DFT results

[PBEsol] A15 vanadium-gallium (space group Pm-3n), shear strain of +1.8% between the [110] and [001] directions (remark: without LO-TO splitting): highest zone-center phonon frequency = 265 cm-1
[r2SCAN+rVV10] Cd2HgS2Te (space group I-4m2): volume = 28.2 Å³/atom
[r2SCAN] Ga4As2BiP (space group I-4), biaxial ε_∥ = +0.8%, (110) plane: strain normal to the (110) plane = -0.402 %
[PBEsol] GaAl2P3 (space group P3m1), uniaxially strained by -1.6% along [0001]: volume = 20.1 Å³/atom
[TM] InGa2N3 (space group Imm2), at 5 GPa: volume = 12.4 Å³/atom
[r2SCAN] L10 VPt, biaxial ε_∥ = -1%, (001) plane (remark: without LO-TO splitting): highest zone-center phonon frequency = 234 cm-1
[r2SCAN] MgZn4O5 (space group I-4m2): lowest optical phonon at the zone centre (negative if imaginary) = 89.48 cm⁻¹, mean lattice thermal conductivity at 300 K = 31.58 W/(m K), lattice thermal conductivity across the c axis at 300 K = 35.31 W/(m K), mean lattice thermal conductivity at 300 K with a single isotope of each element = 34.21 W/(m K)
[LDA] Sr2HgGe (space group Fm-3m): lowest optical phonon at the zone centre (negative if imaginary) = 60.36 cm⁻¹